r2SCAN+rVV10 run on CF₄ adsorbed on the bare (0001) facet of Co, undissociated, 1.19 molecules/nm² finished: net Bader charge on the adsorbate = -0.05 e, work function change on adsorption = -0.16 eV, magnitude of the adsorbate's Hirshfeld spin moment = 0.00 μB
HSE06 on r2SCAN+rVV10 geometries run on rock salt AlN with In on 41.7% of the cation sites, stress-free, one quasi-random Al28In20N48 cell (remark: this method missed its lab check) finished: calculated band gap (counting any defect levels) = 3.29 eV
harmonic transition-state theory on optB88-vdW//rev-vdW-DF2 run on Al(CH₃CH(CH₂)CH₃)2* + RuCl₂(CO)₃* → Al(CH₃CH(CH₂)CH₃)2Cl* + RuCl(CO)₃* on the Al-terminated RuAl(100) surface (remark: the same calculation in rev-vdW-DF2 missed its lab check on barriers) finished: log10 of the forward rate constant in s⁻¹ (200 °C, per site at unit coverages) = 6.9, log10 of the forward rate constant in s⁻¹ (300 °C, per site at unit coverages) = 7.9, log10 of the forward rate constant in s⁻¹ (400 °C, per site at unit coverages) = 8.7, log10 of the backward rate constant in s⁻¹ (300 °C, per site at unit coverages) = -0.7
ωB97M(2)//PBE0-D3(BJ) run on gas-phase reaction AlMe2(OSiH3) → AlMe2 + OSiH3 (remark: not checked against measurements) finished: bond dissociation enthalpy at 298 K = 576.8 kJ/mol
LAK on r2SCAN geometries run on InGaZnO₄ in a low-density amorphous state at 4.75 g/cm³, Ga atom (bonded to 4 O at 1.81 to 1.90 Å) (the higher in coupling of 2 such), sample 6, generated by quenching, no defect introduced (remark: such values missed their lab check; a learned potential made the glass) finished: quadrupole coupling C_Q of ⁷¹Ga = 18.5 MHz
r2SCAN+rVV10 run on w-GaN with 16.7% Sc on the cation sublattice, ordered as complete columns parallel to c, free of stress, Ga₄₀Sc₈N₄₈ per cell, coherent 180° polarization switching through the hexagonal layered form finished: volume per cation site (at the transition state) = 22.72 Å³, c/a ratio (at the transition state) = 1.361, calculated band gap (at the transition state) = 1.99 eV
rev-vdW-DF2 run on adsorbed CH₂CHCHCH₂ on Si-terminated tetragonal MoSi₂(112) finished: zero-point energy change on adsorption = 0.06 eV, net Bader charge on the adsorbate = -1.12 e, work function change on adsorption (one adsorbate per 1.24 nm²) = -0.29 eV, highest harmonic wavenumber of the adsorbate = 3059 cm-1
HSE06 + Boltzmann transport with a constant relaxation time run on alpha′-InAg₃, DFT-r2SCAN optimised crystal structure (remark: the same calculation in r2SCAN missed its lab check on Hall coefficients for a constant mean free path) finished: ordinary weak-field Hall coefficient at 295 K (negative if electron-like) = -0.208 ×10⁻¹⁰ m³/C